Simulation summary

Formula & Symmetry & Case & measured & Theory & Result \\
\hline
ZnO (zinc oxide) & - & -0.8% biaxial strain in the (0001) plane & unstrained ZnO (P63mc): hole mass = 0.59 m_e (overall value) & DFT (PBEsol) & harmonic mean of the directional hole effective masses 0.391 m₀; strain energy 1.121 meV atom⁻¹; ⟨σ_∥⟩ (tension positive) -1.750 GPa \\
cubic boron phosphide & - & +1.6% uniaxial strain along [001] & - & GFN1-xTB (tight binding) & harmonic mean of the directional hole effective masses 0.235 m₀; strain energy 2.490 meV atom⁻¹; uniaxial stress σ (positive in tension) 4.194 GPa \\
antifluorite lithium oxide & - & at 5 GPa & - & GLLB-SC & harmonic mean of the directional hole effective masses 1.655 m₀ \\
Na5Li3Te4 & P-43m & - & - & PBEsol+D3(BJ) & harmonic mean of the directional hole effective masses 0.573 m₀; VRH shear modulus G 11.79 GPa; Young's modulus (Voigt–Reuss–Hill average) 30.57 GPa; highest zone-center phonon frequency of the computed cell 305.4 1/cm; enthalpy of mixing ΔH_mix from the Fm-3m end members Li2Te and Na2Te 37.92 meV atom⁻¹; polycrystalline Poisson's ratio ν (Hill average) 0.296 \\